{"compound": "TaRh", "space_group": "P4/mmm", "method": "r²SCAN", "formation energy per atom [eV/atom]": -0.50}
{"compound": "Li23CuHf12O36", "space_group": "C2", "method": "r²SCAN", "mean atomic volume [Å3/atom]": 10.0}
{"compound": "NbSbO5", "space_group": "Cc", "method": "PBEsol", "net magnetization [μ_B/atom]": 0.00}
{"compound": "Al3UMo4O20", "space_group": "P-1", "method": "r2SCAN+U", "D_calc [g cm⁻³]": 4.14, "energy above the convex hull of competing phases [meV per atom]": 117}